DFT results

orthorhombic niobium tungsten selenide NbW3Se8 [No. 25] (+2.4% [100] uniaxial strain) was studied in PBE+D3(BJ), where its largest Nb–ligand distance in the first coordination shell equals 2.580 angstrom and its mean ε_trans equals -0.419 %.
orthorhombic titanium niobium oxide TiNbO4 [No. 65] (-0.75% [100] uniaxial strain) was studied in DFT-PBEsol, where its largest Nb–ligand distance in the first coordination shell equals 2.032 angstrom and its mean ε_trans equals 0.129 %.
orthorhombic niobium molybdenum sulfide NbMo3S8 [No. 25] (+3% [001] uniaxial strain) was studied in r²SCAN+D3(BJ), where its largest Nb–ligand distance in the first coordination shell equals 2.476 angstrom and its mean ε_trans equals -0.539 %.
Within DFT-PBE, orthorhombic ordered Ta1.5Nb0.5O5 [No. 25] (+1% equibiaxial strain in (100)) is found to have a largest Nb–ligand distance in the first coordination shell of 2.192 angstrom and a relative change in the (100) interplanar spacing of -0.182 %.
monoclinic Nb8CN7 [No. 12] (-0.5% [100] uniaxial strain) was studied in DFT-r2SCAN, where its largest Nb–ligand distance in the first coordination shell equals 2.225 angstrom and its mean ε_trans equals 0.128 %.
Within DFT-PBEsol, TaNb2V3N6 [Pm] (-3% uniaxial strain along [010]) is found to have a largest Nb–ligand distance in the first coordination shell of 2.237 angstrom and a mean ε_trans of 0.650 %.
monoclinic lithium tantalum niobium oxide Li2TaNbO6 [No. 5] (-2.25% equibiaxial strain in (001)) was studied in DFT (LDA), where its largest Nb–ligand distance in the first coordination shell equals 1.990 angstrom and its relative change in the (001) interplanar spacing equals -0.015 %.
Within DFT-r2SCAN, monoclinic hafnium tantalum niobium carbide Hf2Ta3NbC6 [No. 6] (-1% equibiaxial strain in (001)) is found to have a largest Nb–ligand distance in the first coordination shell of 2.252 angstrom and a relative change in the (001) interplanar spacing of 0.602 %.
Within DFT-PBE, orthorhombic NbV intermetallic [No. 65] (+2.4% equibiaxial strain in (010)) is found to have a largest Nb–ligand distance in the first coordination shell of 3.286 angstrom and a relative change in the (010) interplanar spacing of -3.050 %.
monoclinic Ta2NbSe2Te4 [No. 8] (-1.5% [001] uniaxial strain) was studied in PBE+D3(BJ), where its largest Nb–ligand distance in the first coordination shell equals 3.168 angstrom and its mean ε_trans equals 0.307 %.
Within DFT-PBE, monoclinic niobium titanium oxide NbTi3O8 [No. 12] (-0.75% equibiaxial strain in (001)) is found to have a largest Nb–ligand distance in the first coordination shell of 2.020 angstrom and a relative change in the (001) interplanar spacing of 0.908 %.
Within DFT-PBE, orthorhombic Hf3Nb4 intermetallic [No. 42] (-1% [010] uniaxial strain) is found to have a largest Nb–ligand distance in the first coordination shell of 3.458 angstrom and a mean ε_trans of 0.360 %.
Within DFT-r2SCAN, orthorhombic yttrium niobium oxide YNbO4 [No. 65] (P = 12 GPa) is found to have a largest Nb–ligand distance in the first coordination shell of 2.026 angstrom and a volume strain εV of -5.680 %.
monoclinic hafnium niobium carbide Hf3Nb3C5 [No. 8] (-2% equibiaxial strain in (100)) was studied in DFT-PBE, where its largest Nb–ligand distance in the first coordination shell equals 2.302 angstrom and its relative change in the (100) interplanar spacing equals 1.322 %.
VNbO4 [Cmmm] (-0.8% biaxial strain in the (001) plane) was studied in DFT-PBEsol, where its largest Nb–ligand distance in the first coordination shell equals 2.002 angstrom and its relative change in the (001) interplanar spacing equals 0.756 %.
monoclinic hafnium tantalum niobium nitride HfTaNb4N6 [No. 6] (-3.6% [010] uniaxial strain) was studied in DFT-r2SCAN, where its largest Nb–ligand distance in the first coordination shell equals 2.266 angstrom and its mean ε_trans equals 0.900 %.
Within PBE+D3(BJ), orthorhombic nickel niobium sulfide NiNb2S5 [No. 63] is found to have a largest Nb–ligand distance in the first coordination shell of 2.746 angstrom.
Within DFT-r2SCAN, orthorhombic hafnium tantalum niobium carbide HfTaNb2C4 [No. 65] (P = 3 GPa) is found to have a largest Nb–ligand distance in the first coordination shell of 2.251 angstrom and a volume strain εV of -0.964 %.
monoclinic Ta3NbN4O4 [No. 8] (-3% equibiaxial strain in (100)) was studied in DFT-r2SCAN, where its largest Nb–ligand distance in the first coordination shell equals 2.273 angstrom and its relative change in the (100) interplanar spacing equals 3.428 %.
orthorhombic cesium tantalum niobium oxide Cs2TaNbO6 [No. 25] (-1.2% equibiaxial strain in (001)) was studied in DFT-r2SCAN, where its largest Nb–ligand distance in the first coordination shell equals 1.972 angstrom and its relative change in the (001) interplanar spacing equals 1.707 %.
orthorhombic TaNb5As2P4 [No. 44] was studied in DFT-PBEsol, where its largest Nb–ligand distance in the first coordination shell equals 2.598 angstrom.
Within DFT-PBE, monoclinic ordered NbAs0.5P0.5 [No. 8] (+0.8% [100] uniaxial strain) is found to have a largest Nb–ligand distance in the first coordination shell of 2.648 angstrom and a mean ε_trans of -0.211 %.
Within DFT-PBE, orthorhombic NbW intermetallic [No. 65] is found to have a largest Nb–ligand distance in the first coordination shell of 2.812 angstrom.
orthorhombic TiNbSiGe [No. 25] (+2% equibiaxial strain in (001)) was studied in DFT-r2SCAN, where its largest Nb–ligand distance in the first coordination shell equals 3.151 angstrom and its relative change in the (001) interplanar spacing equals -1.795 %.